Simulation summary

crystal; symmetry; method; result
KTaI3Cl3; R3m; r2SCAN+rVV10; calculated smallest same-k valence-to-conduction gap with SOC 1.05 eV
AgBF4; Pnma, no. 62; r²SCAN; "electron effective mass along b 0.62 m₀; effective electron mass in the a direction 0.62 m₀; electron effective mass along c 0.63 m₀"
PuNaH2Br8; P-1, no. 2; r2SCAN+rVV10; cell volume per atom 29 Å³ per atom
Ru3MoZr4; P4/mmm, no. 123; r²SCAN; maximum ρλ over the transport axes 22.4 ×10⁻¹⁶ Ω m²